Calculated properties

α-cristobalite SiO2(101) with 4.9 single silanols per nm², band of the Si-O stretch of OH bonded to Si (mixed with the motion of the slab's own bonds; bend of OH bonded to Si; the higher in wavenumber of 2 such; 5 modes per cell) at the reacting site before the step Sn-O-H* + HfCl4 → Sn-O-HfCl3* + HCl (earlier: SnCl4 binds at O-H and loses Cl as HCl, then H2O replaces the grafted group's Cl with OH, releasing HCl (three times)), 1.6 nm² cell
functional: DFT-PBEsol
remark: not checked against measurements; rough, from few k-points
infrared intensity (per cell, summed over both in-plane directions): 470 km/mol

adsorbate-free Si(001)-(2x1), band of the scissor of AsH2 bonded to Si (one mode per cell) at the reacting site after the step AsH3(g) → AsH2* + H* (at neighbouring atoms of two dimers in one row (bare Si and bare Ge)), 2.4 nm² surface cell
functional: rev-vdW-DF2
remark: not checked against measurements; the product may have lower forms
infrared intensity (per cell, field normal to the surface): 0.3 km/mol

β-Si3N4(0001) covered with NH2 (6.0 nm⁻²) and NH (6.0 nm⁻²), band of the N-H stretch of NH bonded to two Si (one mode per cell) at the reacting site after the step N-H* + HfCl4 → N-HfCl3* + HCl, 1.5 nm² surface cell
functional: DFT-PBEsol
remark: not checked against measurements; the product may have lower forms
infrared intensity (per cell, field normal to the surface): 3.1 km/mol